First-principles data

crystal; space group; method; remark; result
cubic BN(110) with a Sb2Te3(0001) overlayer; -; r2SCAN+rVV10; -; "interface separation energy 0.357 J m-2; shortest interatomic distance across the interface 3.36 Å; interface dipole -0.162 eV"
film of CaO(100) on rhombohedral Al2O3(0001); -; r2SCAN+rVV10 with HSE06 band edges; -; "valence band offset E_v(CaO) − E_v(Al2O3) 1.95 eV; conduction band offset E_c(CaO) − E_c(Al2O3) -0.935 eV"
MgTi4N5; Immm; r²SCAN; -; compression modulus 269 GPa
P63/mmc C(0001) on I4/mcm AgAuF4(101); -; r2SCAN+rVV10; -; "shortest interatomic distance across the interface 3.01 Å; interface dipole -2.39 eV"
SrZrN2(10-14) with a TiC(100) overlayer; -; r2SCAN+rVV10; this method failed a lab check: work of separation; interface separation energy 1.01 J m-2
P41212 TeO2(101) on P42/mnm SnO2(110); -; r2SCAN+rVV10; -; "interface separation energy 0.848 J m-2; shortest interatomic distance across the interface 2.03 Å; interface dipole -0.962 eV"
junction between β-Ga2O3 and β-Al0.25Ga1.75O3, (010) orientation, at the in-plane lattice constant of β-In0.25Ga1.75O3; -; a dielectric-dependent hybrid+SOC; this method failed a lab check: barrier for holes; valence band offset E_v(β-Ga2O3) − E_v(β-Al0.25Ga1.75O3) -0.0330 eV
CaO(100) with a NdSb(100) overlayer; -; r2SCAN+rVV10; -; "shortest interatomic distance across the interface 2.34 Å; interface dipole 1.67 eV"
TaN(11-20) (P-6m2) with a Ru5Si3(010) overlayer, lattice match 3; -; r2SCAN+rVV10; -; "interface separation energy 4.52 J m-2; shortest interatomic distance across the interface 1.99 Å; interfacial contact potential 0.113 eV"
InP(110) with a hexagonal MoS2(0001) overlayer, lattice match 3; -; r2SCAN+rVV10; -; "interface separation energy 0.253 J m-2; shortest interatomic distance across the interface 3.14 Å; interface dipole 0.0833 eV"
film of Li3NbO4(100) on Si(100); -; r2SCAN+rVV10 with HSE06 band edges; -; "valence band offset E_v(Li3NbO4) − E_v(Si) -3.96 eV; conduction band offset E_c(Li3NbO4) − E_c(Si) 0.405 eV"
I4/mcm CoSn2(100) on P63mc AlN(0001)B, fit 2; -; r2SCAN+rVV10; -; "shortest interatomic distance across the interface 2.22 Å; interface dipole 1.28 eV"
V3Ge on top of Si(001); -; r2SCAN with HSE06 band edges; -; "electron barrier height 0.455 eV; hole barrier height 0.664 eV"
AgInTe2(001) with a tetragonal BaTiO3(100) overlayer; -; r2SCAN+rVV10; -; "interface separation energy 0.404 J m-2; shortest interatomic distance across the interface 2.23 Å; interface dipole -1.54 eV"
Zr(10-10)/InSe(0001) (P63/mmc) contact; -; r2SCAN+rVV10 with HSE06 band edges; this method failed a lab check: a barrier's change between two metals on one substrate; "electron barrier height 0.756 eV; hole barrier height 0.366 eV"
ZrRh3(111) with a LaH2(111) overlayer, lattice match 4; -; r2SCAN+rVV10; -; "interface separation energy 2.69 J m-2; shortest interatomic distance across the interface 1.70 Å; interfacial contact potential -2.08 eV"